Calculated properties

Mg3SnBr8 (R-3m) / r²SCAN+rVV10 / shortest Mg–Br distance 2.69 angstrom / shortest Sn–Br distance 2.92 angstrom